We ran r²SCAN+rVV10 on the etch step COF2(g) → COF (on 1 O) + F (on 1 Ge) (COF2 breaking its C-F bond) on bare (110) surface of rutile GeO2 (1.07 nm² cell) (remark: sensitive to the slab's thickness; charges from the smooth valence density) and found that its Bader charge of the reacting Ge atom at the transition state is 2.56 e, its Bader charge of the reacting O atom at the transition state is -1.18 e, its Bader charge of the reacting C atom at the transition state is 2.30 e and its Bader charge of the reacting F atom at the transition state is -0.62 e.